Simulation summary

| Formula | Space group | System | lab value | Functional | Remark | Surface energy [J/m²] |
|---|---|---|---|---|---|---|
| NiPd | R-3m, rhombohedral | (10-10)-oriented surface, slab thickness = 4.6 Å | - | LDA | - | 2.25 |
| CoGe2Ni | Pmn2_1, orthorhombic | (010)-oriented surface, slab thickness = 5.3 Å | - | PET-OMat-S (machine-learned potential) | - | 1.85 |
| ordered K0.4Na0.6Cl | I4/mmm, tetragonal | (100)-oriented surface, slab thickness = 8.4 Å | - | PBEsol | - | 0.25 |
| ordered InBr0.5I0.5 | Amm2, orthorhombic | (010)-oriented surface, slab thickness = 9.3 Å | - | LDA | - | 0.23 |
| wurtzite TeZn | - | (11-20)-oriented surface, slab thickness = 8.7 Å | TeZn (F-43m): surface energy 0.56 J/m² ((110) face, fracture energy, fracture experiments) | WC | doubtful: it includes the strain energy of another functional's geometry | 0.28 |
| Si2CGe | P-4m2 | (100) surface, 15.6 Å film | - | r2SCAN | doubtful: it includes the strain energy of another functional's geometry | 0.62 |
| rock-salt FNa | - | (001)-oriented surface, slab thickness = 11.3 Å | - | PBE | doubtful: it includes the strain energy of another functional's geometry | 0.19 |
| ClFLi2 | P4/mmm, tetragonal | (110)-oriented surface, slab thickness = 9.5 Å | - | SevenNet-l3i5 (machine-learned potential) | doubtful: the cells may differ in a second way, such as a distortion that only some of them made, so their differences needn't come from the stated change | -0.19 |
| Cu | Fm-3m | (001) surface, 7.1 Å film | Cu (Fm-3m): mean surface energy 1.67 J/m² (solid-vapour, used for boundary data at 1065 C) | PBE | doubtful: it includes the strain energy of another functional's geometry | 1.47 |
| InSc2 | P6_3/mmc, hexagonal | (11-20)-oriented surface, slab thickness = 5.1 Å | - | PBEsol | doubtful: it includes the strain energy of another functional's geometry | 1.23 |
| α-O5V2 | - | (010)-oriented surface, slab thickness = 17.3 Å | - | PBE+U | doubtful: it includes the strain energy of another functional's geometry | 0.61 |
| AgTe2Y | P-42_1m, tetragonal | (100)-oriented surface, slab thickness = 13.8 Å | - | PBE | doubtful: it includes the strain energy of another functional's geometry | 0.37 |
| CoFe | Cmmm, orthorhombic | (010)-oriented surface, slab thickness = 6.1 Å | - | PET-OMat-S (machine-learned potential) | - | 2.32 |
| Cu3Sn | P6_3/mmc, hexagonal | (0001)-oriented surface, slab thickness = 4.2 Å | - | r2SCAN+SOC | doubtful: it includes the strain energy of another functional's geometry | 1.06 |
| Cs2O | R-3m, rhombohedral | (11-20)-oriented surface, slab thickness = 12.8 Å | - | PBE+D3(BJ) | doubtful: it includes the strain energy of another functional's geometry | 0.24 |
| zinc-blende CdSe | F-43m, cubic | (110)-oriented surface, slab thickness = 6.6 Å | - | Stillinger-Weber (force field) | - | 0.78 |